- GeSi₂N₄ (Imma, No. 74), -0.8% equibiaxial strain in (001): SevenNet-l3i5 (machine-learned potential) energy relative to the unstrained cell 1.912 meV/atom, mean in-plane stress, positive in tension -4.259 GPa
- In₂SbBi (R3m, No. 160), +1.6% equibiaxial strain in (0001): GGA-PBEsol energy relative to the unstrained cell 4.092 meV/atom, mean in-plane stress, positive in tension 1.122 GPa
- ordered Mg₀.₅Zn₀.₅O (R-3m, No. 166), -3% equibiaxial strain in (0001): BLYP energy relative to the unstrained cell 20.59 meV/atom, mean in-plane stress, positive in tension -11.32 GPa
- lithium metagermanate (Cmc2₁, No. 36), (001)-plane biaxial strain: -2.4%, cell clamped out of plane: PET-MAD-S 1.6 (machine-learned potential) energy relative to the unstrained cell 7.432 meV/atom, mean in-plane stress, positive in tension -4.994 GPa
- ordered Sn₀.₇₅Ge₀.₂₅O₂ (Immm, No. 71), +1.5% [010] uniaxial strain: PET-MAD-S 1.6 (machine-learned potential) energy relative to the unstrained cell 2.693 meV/atom, uniaxial stress, positive in tension 4.916 GPa
- monoclinic LiYO₂ (P2₁/c, No. 14), -3.6% [010] uniaxial strain: PET-OMAD-S (machine-learned potential) energy relative to the unstrained cell 6.670 meV/atom, uniaxial stress, positive in tension -4.556 GPa
- W4S3Se5 (Cm), -1.5% biaxial strain in the (100) plane: GFN1-xTB (tight binding) energy relative to the unstrained cell 5.608 meV/atom, mean in-plane stress, positive in tension -3.417 GPa
- HfPtS₂Te₂ (Pm, No. 6), +1% equibiaxial strain in (001): rev-vdW-DF2 energy relative to the unstrained cell 0.905 meV/atom, mean in-plane stress, positive in tension 0.737 GPa
- Li7Mg (P-6m2), +2.4% biaxial strain in the (0001) plane, other dimensions held: DFT-LDA (remark: doubtful: the k-mesh, or the interpolation on it, may be too coarse) energy relative to the unstrained cell 2.320 meV/atom, mean in-plane stress, positive in tension 0.967 GPa
- In₃Ga₂AlN₆ (P3m1, No. 156), +3% [11-20] uniaxial strain: PET-OMat-S (machine-learned potential) energy relative to the unstrained cell 7.071 meV/atom, uniaxial stress, positive in tension 5.412 GPa
- zinc-blende cuprous chloride, (110)-plane biaxial strain: +1.5%, cell clamped out of plane: GGA-PBEsol energy relative to the unstrained cell 3.111 meV/atom, mean in-plane stress, positive in tension 1.748 GPa
- marcasite FeS2 (Pnnm), +1% biaxial strain in the (001) plane: PET-OMAD-S (machine-learned potential) energy relative to the unstrained cell 2.971 meV/atom, mean in-plane stress, positive in tension 3.615 GPa
- ordered Ta₀.₅Nb₀.₅As₀.₅P₀.₅ (Pmm2, No. 25), -0.8% [010] uniaxial strain: PET-OMAD-S (machine-learned potential) energy relative to the unstrained cell 0.607 meV/atom, uniaxial stress, positive in tension -1.448 GPa
- MnFe2 (Fmmm), -1.5% biaxial strain in the (001) plane: PET-OMat-S (machine-learned potential) energy relative to the unstrained cell 5.697 meV/atom, mean in-plane stress, positive in tension -5.574 GPa
- LiZrNbAg (Pmm2, No. 25), +1% equibiaxial strain in (100): PBEsol+D3(BJ)-ATM (remark: doubtful) energy relative to the unstrained cell 2.207 meV/atom
- ordered Hf₀.₅Zr₀.₅N (P4/mmm, No. 123), +1.6% equibiaxial strain in (001): MACE-MPA-0 (machine-learned potential) energy relative to the unstrained cell 9.791 meV/atom, mean in-plane stress, positive in tension 7.893 GPa
- Mg5ZnO6 (C2/m), +3% shear strain between [001] and [010]: rigid-ion Morse (force field) energy relative to the unstrained cell 2.537 meV/atom, shear stress 2.876 GPa
- rutile SnO2 (P42/mnm), +1.5% biaxial strain in the (110) plane: PET-MAD-S 1.6+D3(BJ) (machine-learned potential) energy relative to the unstrained cell 8.536 meV/atom, mean in-plane stress, positive in tension 7.448 GPa
- ordered Cd₀.₅Zn₀.₅S (R3m, No. 160), (0001)-plane biaxial strain: -3%, cell clamped out of plane: optB88-vdW energy relative to the unstrained cell 18.02 meV/atom, mean in-plane stress, positive in tension -4.574 GPa
- InGaAlP₃ (Imm2, No. 44), (001)-plane biaxial strain: +3%, cell clamped out of plane: GFN1-xTB (tight binding) energy relative to the unstrained cell 19.17 meV/atom, mean in-plane stress, positive in tension 4.124 GPa
- ordered Mg₀.₅Zn₀.₅Se₀.₂₅Te₀.₇₅ (Pm, No. 6), +3% equibiaxial strain in (001): GGA-PBEsol energy relative to the unstrained cell 11.72 meV/atom, mean in-plane stress, positive in tension 2.123 GPa
- aluminium chloride (C2/m, No. 12), -1% [010] uniaxial strain: PBE+D3(BJ) energy relative to the unstrained cell 0.526 meV/atom, uniaxial stress, positive in tension -0.698 GPa
- WRu₃O₈ (Pmmm, No. 47), +0.5% equibiaxial strain in (001): PET-MAD-S 1.6 (machine-learned potential) energy relative to the unstrained cell 0.992 meV/atom, mean in-plane stress, positive in tension 2.947 GPa
- AuAg₂Cu₂In₇ (P2, No. 3), -2% equibiaxial strain in (001): r²SCAN (remark: doubtful) energy relative to the unstrained cell 3.419 meV/atom